DFT results

Q: What does r2SCAN+rVV10//rev-vdW-DF2 give for the reaction Ir(CH2CHCHCH2)(Cp)* → Ir(cyclo[CCHCHCHCH])(CH2CHCHCH2)* + H* on Ir(211) precovered with 7.7 O per nm² (1.82 nm² cell) (remark: the same calculation in rev-vdW-DF2 missed its lab check on clean surfaces' barriers)?
A: The activation energy from the adsorbed reactant is 1.20 eV, the transition-state level on the energy profile, with the gas-phase reactant as zero is -1.84 eV and the ETS(covered) − ETS(clean), both relative to the gas phase is 2.97 eV.

Task: estimate the rev-vdW-DF2 result for the reaction Ru(PhEt)(chd)* → Ru(chd)* + PhEt* on Ru(10-15) precovered with 5.9 O per nm² (1.69 nm² cell, PhEt: ethylbenzene, chd: 1,3-cyclohexadiene) (remark: this method missed its lab check on clean surfaces' barriers; a bond is so stretched that an adsorbate may be little more than its pieces; the layer rearranges into a higher form than its reference, and a lower one may exist; the search may have missed a lower arrangement of the layer; the top lies below the separated reactants or products).
Answer: activation energy from the adsorbed reactant -0.02 eV

Task: estimate the RPBE//rev-vdW-DF2 result for the reaction CCC* → C2* + C* on Al-terminated D023-ZrAl3(110) (remark: the surface itself rearranges).
Answer: activation energy from the adsorbed reactant 2.27 eV

Q: What does optB88-vdW//rev-vdW-DF2 give for the conversion of adsorbed HCOOH to adsorbed COOH plus adsorbed hydrogen on Rh(211) covered beforehand by 1.7 hfac per nm² (1.78 nm² cell, hfac: hexafluoroacetylacetonate) (remark: the same calculation in rev-vdW-DF2 missed its lab check on clean surfaces' barriers; the layer has a lower arrangement that the search missed; the search may have missed a lower arrangement of the layer; the saddle is mainly another motion than the bond's breaking)?
A: The activation energy from the adsorbed reactant is 0.54 eV and the reverse activation barrier from the separately adsorbed products is 1.10 eV.

Q: What does optB88-vdW//rev-vdW-DF2 give for H transfer to the surface (Si₃H₈* → SiH₃SiH₂SiH₂* + H*) on the Si-terminated (112) slab of tetragonal MoSi₂ with a preadsorbed Cl layer of 8.1 atoms nm⁻² (periodic surface cell of 1.24 square nanometres) (remark: the same calculation in rev-vdW-DF2 missed its lab check on clean surfaces' barriers; the surface itself rearranges; the layer has a lower arrangement that the search missed; the layer rearranges into a higher form than its reference, and a lower one may exist; may include a further rebuilding of the surface)?
A: The activation energy from the adsorbed reactant is 1.78 eV.

Task: estimate the rev-vdW-DF2 result for HCOOH* → CHOH* + O* on Mo(110) precovered with 10.7 CO/nm² (periodic surface cell of 1.12 square nanometres) (remark: this method missed its lab check on clean surfaces' barriers).
Answer: activation energy from the adsorbed reactant 0.78 eV, reverse activation barrier from the separately adsorbed products 1.33 eV and ETS(covered) − ETS(clean), both relative to the gas phase 1.37 eV